Simulation summary

Within TASK, an As dangling bond (backed by one Al, one Ga and one In) with added F near the interface of Al2O3 on As-terminated In0.5Ga0.5As(001) (0.8 Å from interface 2 on the In$_{0.5}$Ga$_{0.5}$As side, bottom As-terminated In$_{0.5}$Ga$_{0.5}$As(001) surface in contact with Al$_{2}$O$_{3}$) (remark: one site in one model; shallow levels aren't counted; a lower structure may be missing; the passivant doesn't stay bonded at the defect; the defect moves or rebonds away from this site) is found to have a preferred charge state in the p-type limit (Fermi level at the In$_{0.5}$Ga$_{0.5}$As VBM) of -1 e and a stable charge state at the CBM of In$_{0.5}$Ga$_{0.5}$As of -2 e. A surface Cu atom (bonded to 9 Cu, and to Si of the adsorbate; level with the adsorbate-free surface's top heavy atom; one of 3 alike) beside reacted SiI4 (split into ISi (on Cu) and 3 × I (on Cu)) on adsorbate-free Cu (111) facet (surface coverage 1.14 nm⁻²) was studied in RPBE ΔSCF on r2SCAN+rVV10 geometries (remark: its lab check passed, but had no case like this; other products may be lower), where its binding energy of the Cu 2p3/2 photoemission line (zero at the Fermi level, calibrated using one measured line) equals 933.10 eV and its copper 2p3/2 core-electron binding energy shift (ΔCEBE) from the same level in the substrate equals 0.29 eV. the gas-phase dissociative ionization e⁻ + CoCp(PH3) → Co(PH3) + Cp⁺ + 2 e⁻ was studied in PBE0-D3(BJ)//ωB97X-D3(BJ) (remark: not checked against measurements; a ground state's spin is unsure), where its thermochemical threshold E$_{th}$(0 K) equals 12.03 eV. the gas-phase dissociative electron attachment e⁻ + SiCpCl → SiCl⁻ + Cp was studied in ωB97M-V//ωB97X-D3(BJ) (remark: not checked against measurements), where its thermochemical threshold E$_{th}$(0 K) equals 2.12 eV. Within optB86b-vdW, a 5-layer stack of InSe in AbbA CaaC AbbA CaaC AbbA stacking (site order: bottom to top, uppercase = anion) (remark: not checked against measurements) is found to have an E$_{VBM}$ − E$_{vac}$ (top side) of -5.562 eV and a vacuum-aligned CBM (top-side vacuum reference) of -4.964 eV. V_O near the a-Al$_{2}$O$_{3}$/a-InGa$_{3}$Zn$_{2}$O$_{8}$ interface (layer: amorphous InGa$_{3}$Zn$_{2}$O$_{8}$, distance from interface 1: 6.3 Å, bonded atoms: 1 Ga + 2 In + 1 Zn) was studied in HSE (remark: one site in one model; one charge is only metastable; the glass itself may hold the carrier; a lower structure may be missing; this method missed its lab check; includes rebonding), where its mass-weighted distortion ΔQ (+2/0) equals 15.6 amu^½ Å. the reaction H2O* + I* → HI* + OH* on Si-terminated TaSi2(10-12) was studied in harmonic transition-state theory on r2SCAN+rVV10//rev-vdW-DF2 (remark: the same calculation in rev-vdW-DF2 missed its lab check on barriers; the surface itself rearranges), where its log10 of the forward rate coefficient in s⁻¹ per surface site at 200 °C, for unit coverages of the reactants equals 4.4, its log10 of the forward rate coefficient in s⁻¹ per surface site at 300 °C, for unit coverages of the reactants equals 5.7 and its log10 of the forward rate coefficient in s⁻¹ per surface site at 400 °C, for unit coverages of the reactants equals 6.6. Within r2SCAN with half a core hole, an O atom (neighbours Ga at 1.85 Å (which has 3 O), Zn at 1.94 Å (4 O), In at 2.12 Å (6 O); 2.89 Å from the defect) at an O vacancy (charge 0; the missing O was bonded to 1 In, 1 Ga and 1 Zn; nearest metals Ga at 1.6 Å, In at 1.8 Å, Zn at 1.9 Å, Zn at 3.1 Å and Zn at 3.1 Å) in low-density non-crystalline InGaZnO$_{4}$ (mass density 5.53 g/cm³) (spectrum broadened by 1 eV, photon energies calibrated using the experimental ZnO peak) (remark: such values missed their lab check; a learned potential made the glass; includes a lasting rearrangement of the glass) is found to have an O K-edge onset energy (σ = 0.25 Mb) of 531.40 eV, an O K-edge absorption centroid position in the 528–548 eV window of 538.81 eV, a photon energy of the 1st of 4 absorption maxima at the oxygen K edge of 533.5 eV, an energy position of oxygen K-edge XANES peak 2 of 4 of 537.1 eV, an O K-edge XAS peak energy E$_{peak}$ (3rd of 4) of 540.1 eV and a position of the 4th of 4 absorption peaks at the O K edge of 544.1 eV. gaseous PhNO2 (name: nitrobenzene) was studied in binary-encounter-Bethe (BEB) theory on Hartree-Fock orbitals with an ωB97M-V threshold (remark: not checked against measurements), where its electron-impact ionization rate constant (Maxwellian EEDF, T$_{e}$ = 2 eV) equals 2.7e-16 m³/s, its electron-impact ionization rate constant (Maxwellian EEDF, T$_{e}$ = 3 eV) equals 2.3e-15 m³/s, its electron-impact ionization rate constant (Maxwellian EEDF, T$_{e}$ = 5 eV) equals 1.6e-14 m³/s and its electron-impact ionization rate constant (Maxwellian EEDF, T$_{e}$ = 10 eV) equals 8.9e-14 m³/s. Within PBE0-D3(BJ), gaseous LaCp2(NiPr2) is found to have a molecular dipole moment of 1.27 D, an energy of the highest occupied molecular orbital of -5.39 eV, a theoretical HOMO–LUMO gap of 4.57 eV, a zero point energy of 943.5 kJ mol⁻¹, a standard molar entropy at 298 K of 616 J/(mol K) and a wavenumber of the strongest IR-active mode in the harmonic approximation of 782 cm⁻¹. A C atom (bonded to 3 H and O; one of 4 alike) of intact adsorbed Hf(OMe)4 on α-cristobalite SiO$_{2}$(101) with 4.9 Q³ silanols/nm² (surface coverage 0.61 nm⁻²) was studied in PBEsol ΔSCF on r2SCAN+rVV10 geometries (remark: its lab check passed, but had no case like this), where its BE(C 1s) relative to E$_{vac}$ of the surface prior to adsorption (single-line experimental calibration) equals 291.32 eV. the gas-phase reaction SbH2(OEt) → SbH2(OH) + C2H4 was studied in ωB97M-V//PBE0-D3(BJ) (remark: not checked against measurements), where its enthalpy of activation at 298 K (one step) equals 259.7 kJ mol⁻¹, its one-step free-energy barrier, ΔG‡, at T = 298 K and p = 1 bar equals 256 kJ mol⁻¹, its one-step free-energy barrier, ΔG‡, at T = 500 K and p = 1 bar equals 254 kJ mol⁻¹ and its one-step free-energy barrier, ΔG‡, at T = 700 K and p = 1 bar equals 251 kJ mol⁻¹. Within r2SCAN+rVV10, the reaction MoOCl3* + H2 → MoHOCl2* + HCl on AlN(0001) (3 NH$_{2}$ + 1 NH$_{3}$ on every four surface Al atoms) with the surface product of N-H* + MoOCl$_{4}$ → N-MoOCl$_{3}$* + HCl (lateral cell area: 1.00 nm²) (remark: the polar slab has an unscreened field; the precursor's own reaction is doubtful; the reference surface relaxed to a lower form) is found to have a product-state length of the newly formed Mo–H bond of 1.74 Å. Within r²SCAN, a nearest-neighbor H$_{\mathrm{i}}$–C$_{\mathrm{O}}$ pair in Hf1 O4 Zr1 [Pc] (polar orthorhombic phase, Hf and Zr in alternate (001) planes, charge +3, at a 3-fold site of O, C1 symmetry, atom: the defect's C, with 1 H, 2 O, 1 Hf and 2 Zr as neighbours) (remark: the structure may be metastable in r2SCAN) is found to have an Einstein wavenumber ν̃_E in the stiffest direction with the remaining atoms held fixed of 1021 cm⁻¹, an Einstein-oscillator wavenumber ν̃_E for one atom vibrating along its second-stiffest axis in an otherwise rigid lattice of 816 cm⁻¹ and an Einstein-oscillator wavenumber ν̃_E for one atom vibrating along its axis of smallest force constant in an otherwise rigid lattice of 743 cm⁻¹. Within r2SCAN+SOC + Boltzmann transport with a constant relaxation time, B2 YCd [Pm$\bar{3}$m] (r2SCAN-optimized geometry) (remark: the same calculation in r2SCAN missed its lab check on Hall coefficients for a constant mean free path) is found to have an ordinary low-field Hall coefficient R$_{H}$ at 295 K (negative for electrons) of 1.78 ×10⁻¹⁰ m³/C. Within RPBE//r2SCAN+rVV10, the etch step SOCl2(g) → Cl (on 1 Si) + SOCl (on 1 N and 1 Si) (SOCl2 breaking its S-Cl bond) on clean β-Si$_{3}$N$_{4}$(0001) surface (periodic slab with a lateral area of 1.50 nm²) (remark: not checked against measurements; the surface is metastable, as it has a lower form) is found to have an energy change on forming the product from the separated reactants of -2.65 eV.